| Compound | System | Theory | Remark | Result |
|---|---|---|---|---|
| silicon substituting for aluminum at the Σ7 (321)[-111] symmetric tilt grain boundary in CsCl-type NiAl | one segregated atom for every 0.92 nm² of boundary | PBEsol | not checked against measurements | Rice-Wang strengthening energy per solute atom (positive = strengthening, negative = embrittling), solute left at its as-cleaved site 0.21 eV |
| Cl at the Σ3 (111)[1-10] symmetric tilt grain boundary in bcc Mo | one solute atom per 0.69 nm² | RPBE | only its sign in r2SCAN was checked against measurements | Rice-Wang ΔW_sep per solute, most favorable free-surface site on either side of the fracture (< 0 embrittling) -4.33 eV |